Computed values

DFT (r2SCAN) gives Nb₂Mn₃Pd (space group Ama2) a (ρλ)_max (worst transport axis) of 41.2 ×10⁻¹⁶ Ω m².
DFT (r2SCAN) gives Sr₈Ga₂Sn (space group C2/m) a density of states at the Fermi level of 0.39 per eV per atom.
DFT (r2SCAN) gives Zr₆P₂N (space group C2/m) a cell volume per atom of 18 Å^3/atom.
r2SCAN+rVV10 predicts that ZnIn₅Te₈ (space group C2) has a calculated bandgap energy of 0.0 eV.
DFT (r2SCAN) predicts that Sc₅ZrNi₆ (space group Cmmm) has a formation energy per atom of -0.4 eV per atom.
DFT (r2SCAN) gives YRuZn (space group Imma) a hyperbolic spectral bandwidth Δ(ħω) of 0.00 eV and an avg. Im ε_inter for λ from 800 to 2500 nm of 36.
DFT (r2SCAN) gives Y₂TiIr₄P₃ (space group P4̄m2) an avg. Im ε_inter for λ from 800 to 2500 nm of 19.
hybrid DFT (HSE06) gives ZnNiOS (space group P63mc) a calculated smallest direct band-gap energy Eg,dir of 2.82 eV.